Task: estimate the DFT-r2SCAN result for Ti₇W (space group P1̄, No. 2).
Answer: formation energy from the elements 0.06 eV/atom